Compound; Space group; Case; Theory; Isotropic ¹³C hyperfine coupling constant [MHz]; ¹³C anisotropic hyperfine parameter b (A∥ = a + 2b) [MHz]; net spin within the atom's Voronoi cell [electrons]; Spin-up minus spin-down s occupation in the atom's PAW sphere [electrons]; Local p-channel spin population (PAW-sphere projection) [electrons]
3C-silicon carbide; F-43m; substitutional B on the C site, 3C polytype, charge 0, spin 1/2, about C1 symmetry, nucleus: C with 4 Si at 1.88 to 1.91 Å, 3.04 Å from the atom with the most spin; HSE06; 11.4; 5.89; 0.054; 0.003; 0.032
carbon; Fd-3m; substitutional F, charge +2, spin 1/2, about C3v symmetry, nucleus: C with 1 F at 1.46 Å and 3 C at 1.51 Å, 2.93 Å from the atom with the most spin; HSE06; 7.80; 5.58; 0.042; 0.002; 0.028